compound  space group  case  theory  remark  calculated energy gap [eV]  measured
TaMoS2Te2  Pm  sheet, 2 layers  HSE03  -  0.00  -
tetragonal TiCuGeSi(100)  P4/nmm  9.0 Å thin film  vdW-DF3-opt2  -  0.00  -
monoclinic La2CoAg(010)  P21/m  4.5 Å thin film  HSE06 hybrid DFT  -  0.00  -
Y2Cu2O5  C2/m  (010) surface, 3.9 Å film  HISS  -  0.57  -
monoclinic Al2InGaTe2Se2  Pm  -  HSE06+D3  -  1.45  -
monoclinic indium sulfide  Cm  -  rVV10  -  0.90  In2S3 (β, I41/amd): band gap 2.0 eV (direct)
monoclinic Ti2STe3  Pm  two-dimensional (2D) nanosheet, 2 layers thick  r2SCAN+rVV10  -  0.00  -
orthorhombic Zr3AlSe  Cmcm  -  optPBE-vdW  -  0.00  -
rhombohedral HfV3C4(11-20)  R-3m  4.5 Å thin film  BLYP  -  0.00  -
cubic YMo4Cu3O12  Im-3  -  HSE06 hybrid DFT  -  0.00  -
Al5P2As2Sb  Cm  (010) surface, 6.0 Å film  HSE06 hybrid DFT  -  0.89  -
monoclinic Sm2Mo2C3  C2/m  -  HSE06 hybrid DFT  -  0.00  -
cubic Ag3PSe4  P-43m  -  r2SCAN meta-GGA  -  0.00  -
tetragonal SrGa6  P4/nbm  -  r2SCAN meta-GGA  doubtful  0.00  -
Ru2NiAl3  P4/mmm  (110) surface, 4.2 Å film  MGGAC  -  0.00  -
SrRhGa  P4/nmm  (101) surface, 3.7 Å film  r2SCAN+SOC  -  0.00  -